First-principles data

r²SCAN+rVV10 run on calcium indium chloride (Ca2InCl5) (Cmcm) finished: electron density-of-states effective mass = 1.9 mₑ, conduction-band effective DOS at 300 K = 6.8e+19 cm^-3, energy separation to the next conduction band = 0.00 eV, effective mass of holes = 2.1 mₑ, hole DOS effective mass = 6.9 mₑ, valence-band effective DOS at 300 K = 4.5e+20 cm^-3
r2SCAN meta-GGA run on cesium lanthanum niobium oxide (CsLaNb2O7) (P4/mmm) finished: electron density-of-states effective mass = 1.4 mₑ, conduction-band effective DOS at 300 K = 4.2e+19 cm^-3, energy separation to the next conduction band = 0.04 eV, effective mass of holes = 3.1 mₑ, hole DOS effective mass = 5.9 mₑ, valence-band effective DOS at 300 K = 3.6e+20 cm^-3
r²SCAN+rVV10 run on cesium manganese sulfide (Cs4MnS4) (P4_2/nmc) finished: electron density-of-states effective mass = 4.5 mₑ, conduction-band effective DOS at 300 K = 2.4e+20 cm^-3, CB1–CB2 separation within the CBM spin channel = 0.00 eV, absolute energy difference between the majority- and minority-spin conduction band edges = 1.43 eV, effective mass of holes = 2.0 mₑ, hole DOS effective mass = 2.4 mₑ
r²SCAN+U run on strontium manganese oxide (SrMn2O4) (Pmmn) finished: electron density-of-states effective mass = 8.7 mₑ, conduction-band effective DOS at 300 K = 6.5e+20 cm^-3, CB1–CB2 separation within the CBM spin channel = 0.00 eV, effective mass of holes = 8.3 mₑ, hole DOS effective mass = 11 mₑ, valence-band effective DOS at 300 K = 8.7e+20 cm^-3
r²SCAN+U run on strontium thulium molybdenum oxide (Sr2TmMoO6) (C2/m) finished: electron density-of-states effective mass = 2.3 mₑ, conduction-band effective DOS at 300 K = 9e+19 cm^-3, CB1–CB2 separation within the CBM spin channel = 0.14 eV, effective mass of holes = 6.5 mₑ, hole DOS effective mass = 12 mₑ, valence-band effective DOS at 300 K = 1e+21 cm^-3
r²SCAN+rVV10 run on Cs3 O3 Sb1 (P2_13) finished: electron density-of-states effective mass = 10 mₑ, conduction-band effective DOS at 300 K = 8.3e+20 cm^-3, energy separation to the next conduction band = 0.00 eV, effective mass of holes = 4.1 mₑ, hole DOS effective mass = 7.6 mₑ, valence-band effective DOS at 300 K = 5.3e+20 cm^-3
r²SCAN+rVV10 run on GdI2 (gadolinium diiodide) (P6_3/mmc) finished: electron density-of-states effective mass = 28 mₑ, conduction-band effective DOS at 300 K = 3.6e+21 cm^-3, CB1–CB2 separation within the CBM spin channel = 0.01 eV, effective mass of holes = 1.1 mₑ, hole DOS effective mass = 1.1 mₑ, valence-band effective DOS at 300 K = 3e+19 cm^-3
r2SCAN meta-GGA run on sodium chromium americium oxide (NaCr2AmO8) (I-4m2) finished: electron density-of-states effective mass = 13 mₑ, conduction-band effective DOS at 300 K = 1.2e+21 cm^-3, CB1–CB2 separation within the CBM spin channel = 0.05 eV, absolute energy difference between the majority- and minority-spin conduction band edges = 0.36 eV, effective mass of holes = 13 mₑ, hole DOS effective mass = 9.1 mₑ
r²SCAN+rVV10 run on C13H14Cl2N2Zn (P2_1/m) finished: electron density-of-states effective mass = 2.7 mₑ, conduction-band effective DOS at 300 K = 1.1e+20 cm^-3, energy separation to the next conduction band = 0.10 eV, effective mass of holes = 22 mₑ, hole DOS effective mass = 17 mₑ, valence-band effective DOS at 300 K = 1.7e+21 cm^-3
r²SCAN+rVV10 run on Sr2SeS (P4/nmm) finished: electron density-of-states effective mass = 0.90 mₑ, conduction-band effective DOS at 300 K = 2.2e+19 cm^-3, energy separation to the next conduction band = 0.00 eV, effective mass of holes = 0.81 mₑ, hole DOS effective mass = 1.5 mₑ, valence-band effective DOS at 300 K = 4.8e+19 cm^-3
r²SCAN+rVV10 run on C2H3Cl3 (P21/c) finished: electron density-of-states effective mass = 3.9 mₑ, conduction-band effective DOS at 300 K = 1.9e+20 cm^-3, energy separation to the next conduction band = 0.00 eV, effective mass of holes = 5.4 mₑ, hole DOS effective mass = 8.3 mₑ, valence-band effective DOS at 300 K = 6e+20 cm^-3
r²SCAN+rVV10 run on zinc gold bromide (ZnAu2Br4) (I-42m) finished: electron density-of-states effective mass = 0.22 mₑ, conduction-band effective DOS at 300 K = 2.6e+18 cm^-3, energy separation to the next conduction band = 3.12 eV, effective mass of holes = 1.6 mₑ, hole DOS effective mass = 2.4 mₑ, valence-band effective DOS at 300 K = 9.1e+19 cm^-3
r²SCAN+U run on RbNa2UBr6 (R3) finished: electron density-of-states effective mass = 6.7 mₑ, conduction-band effective DOS at 300 K = 4.4e+20 cm^-3, CB1–CB2 separation within the CBM spin channel = 0.00 eV, absolute energy difference between the majority- and minority-spin conduction band edges = 0.20 eV, hole DOS effective mass = 30 mₑ, valence-band effective DOS at 300 K = 4.1e+21 cm^-3
r2SCAN meta-GGA run on Na2TiGeS5 (Cmc21) finished: electron density-of-states effective mass = 4.9 mₑ, conduction-band effective DOS at 300 K = 2.8e+20 cm^-3, energy separation to the next conduction band = 0.00 eV, effective mass of holes = 0.95 mₑ, hole DOS effective mass = 2.7 mₑ, valence-band effective DOS at 300 K = 1.1e+20 cm^-3
r²SCAN+rVV10 run on C4H3KN2O4 (C2/c) finished: electron density-of-states effective mass = 7.1 mₑ, conduction-band effective DOS at 300 K = 4.7e+20 cm^-3, energy separation to the next conduction band = 0.00 eV, effective mass of holes = 14 mₑ, hole DOS effective mass = 12 mₑ, valence-band effective DOS at 300 K = 9.9e+20 cm^-3
r²SCAN+rVV10 run on C12H8Br2CoN4 (Pnnm) finished: electron density-of-states effective mass = 6.7 mₑ, conduction-band effective DOS at 300 K = 4.4e+20 cm^-3, CB1–CB2 separation within the CBM spin channel = 0.00 eV, absolute energy difference between the majority- and minority-spin conduction band edges = 0.42 eV, effective mass of holes = 5.3 mₑ, hole DOS effective mass = 5.8 mₑ
r2SCAN meta-GGA run on thallium lutetium sulfide (TlLuS2) (R-3m) finished: electron density-of-states effective mass = 1.7 mₑ, conduction-band effective DOS at 300 K = 5.8e+19 cm^-3, energy separation to the next conduction band = 0.56 eV, effective mass of holes = 0.37 mₑ, hole DOS effective mass = 0.44 mₑ, valence-band effective DOS at 300 K = 7.3e+18 cm^-3
r²SCAN+U run on VOF (Ama2) finished: electron density-of-states effective mass = 6.3 mₑ, conduction-band effective DOS at 300 K = 4e+20 cm^-3, CB1–CB2 separation within the CBM spin channel = 0.00 eV, absolute energy difference between the majority- and minority-spin conduction band edges = 1.41 eV, effective mass of holes = 3.0 mₑ, hole DOS effective mass = 2.2 mₑ
r²SCAN+rVV10 run on C10H10Cl2N6O2Zn (P2_1/m) finished: electron density-of-states effective mass = 5.1 mₑ, conduction-band effective DOS at 300 K = 2.9e+20 cm^-3, energy separation to the next conduction band = 0.00 eV, effective mass of holes = 5.1 mₑ, hole DOS effective mass = 8.9 mₑ, valence-band effective DOS at 300 K = 6.7e+20 cm^-3
r2SCAN meta-GGA run on Na8P2S (C2/m) finished: electron density-of-states effective mass = 0.18 mₑ, conduction-band effective DOS at 300 K = 1.8e+18 cm^-3, energy separation to the next conduction band = 1.77 eV, effective mass of holes = 1.0 mₑ, hole DOS effective mass = 2.2 mₑ, valence-band effective DOS at 300 K = 7.9e+19 cm^-3
r²SCAN+rVV10 run on RbK2US4 (P2/m) finished: electron density-of-states effective mass = 16 mₑ, conduction-band effective DOS at 300 K = 1.6e+21 cm^-3, CB1–CB2 separation within the CBM spin channel = 0.00 eV, hole DOS effective mass = 27 mₑ, valence-band effective DOS at 300 K = 3.5e+21 cm^-3, energy separation to the next valence band of the same spin = 0.12 eV
r2SCAN meta-GGA run on lithium copper selenide (Li3CuSe2) (Ibam) finished: electron density-of-states effective mass = 0.49 mₑ, conduction-band effective DOS at 300 K = 8.5e+18 cm^-3, energy separation to the next conduction band = 0.44 eV, effective mass of holes = 1.2 mₑ, hole DOS effective mass = 1.5 mₑ, valence-band effective DOS at 300 K = 4.7e+19 cm^-3
r²SCAN+rVV10 run on cesium barium copper bromide (CsBaCuBr4) (P2_1/m) finished: electron density-of-states effective mass = 0.40 mₑ, conduction-band effective DOS at 300 K = 6.3e+18 cm^-3, energy separation to the next conduction band = 0.55 eV, effective mass of holes = 4.9 mₑ, hole DOS effective mass = 7.5 mₑ, valence-band effective DOS at 300 K = 5.1e+20 cm^-3
r²SCAN+U run on Co1 O6 Te1 Zn1 (P-31c) finished: electron density-of-states effective mass = 7.1 mₑ, conduction-band effective DOS at 300 K = 4.8e+20 cm^-3, CB1–CB2 separation within the CBM spin channel = 0.00 eV, effective mass of holes = 6.0 mₑ, hole DOS effective mass = 12 mₑ, valence-band effective DOS at 300 K = 1.1e+21 cm^-3